underdense amorphous InGaZnO4 of density 5.53 g/cm³, O atom (neighbours Ga at 1.87 Å (which has 4 O), Zn at 1.88 Å (4 O), Ga at 2.07 Å (5 O), Zn at 2.20 Å (4 O)), defect-free, melt-quenched sample 2; r2SCAN (remark: not checked against measurements; a learned potential made the glass); initial-state contribution to the O 1s binding energy shift from the average over O atoms in the defect-free film: 0.50 eV
cubic TaH2 (space group Fm-3m, cubic), r²SCAN geometry; PBEsol; areal ballistic conductance for transport normal to the (001) plane: 1.06 ×10¹⁵ S/m²; areal ballistic conductance for transport normal to the (110) plane: 1.03 ×10¹⁵ S/m²; areal ballistic conductance for transport normal to the (111) plane: 1.03 ×10¹⁵ S/m²
wurtzite AlN co-doped with Mg (4.17% of cation sites) and Hf (4.17% of cation sites), fully relaxed, single Al44Mg2Hf2N48 SQS; HSE06 (remark: not checked against measurements); cell length a: 3.138 Å; lattice constant c: 4.986 Å
w-GaN:Y with Y at 8.33% of cation sites, (0001)-oriented film at +3% biaxial strain, single Ga44Y4N48 special quasirandom structure, lowest unconstrained polarization-switching path found for 48 formula units; r2SCAN (remark: not checked against measurements); ferroelectric switching energy barrier: 82.8 meV per formula unit